DFT results

Sr2HfTaO6 [P21/c, No. 14] was studied in r2SCAN meta-GGA, where its modulus of rigidity equals 78 GPa and its Young's modulus E equals 204 GPa.
Within r2SCAN meta-GGA, TiV2W4Tl [I4/mmm, No. 139] is found to have a modulus of rigidity of 54 GPa and a Young's modulus E of 147 GPa.
Within r2SCAN+rVV10, Cd2GeSiAs4 [I-4] is found to have a modulus of rigidity of 32 GPa and a Young's modulus E of 84 GPa.
RhCu3Be4 [P4/mmm, No. 123] was studied in r2SCAN meta-GGA, where its modulus of rigidity equals 87 GPa and its Young's modulus E equals 223 GPa.
KNaTe [Pnma, No. 62] was studied in r2SCAN+rVV10, where its modulus of rigidity equals 12 GPa and its Young's modulus E equals 30 GPa.
LiSrSb [Pnma, No. 62] was studied in r2SCAN meta-GGA, where its modulus of rigidity equals 28 GPa and its Young's modulus E equals 66 GPa.
Within r2SCAN meta-GGA, HfCoP [Pnma, No. 62] is found to have a modulus of rigidity of 131 GPa and a Young's modulus E of 329 GPa.
Within r2SCAN+rVV10, Cu(BF4)F2 [C2/m, No. 12] is found to have a modulus of rigidity of 18 GPa and a Young's modulus E of 46 GPa.
Within r2SCAN meta-GGA, Zr4Al4C7 [P-3m1, No. 164] is found to have a modulus of rigidity of 148 GPa and a Young's modulus E of 357 GPa.
InW2O6 [Ima2, No. 46] was studied in r2SCAN meta-GGA, where its modulus of rigidity equals 49 GPa and its Young's modulus E equals 128 GPa.
Within r2SCAN meta-GGA, Ta4Re4C [P4/mmm, No. 123] is found to have a modulus of rigidity of 149 GPa and a Young's modulus E of 384 GPa.
Within r2SCAN+rVV10, Bi3Se3S [P21/m, No. 11] is found to have a modulus of rigidity of 9 GPa and a Young's modulus E of 26 GPa.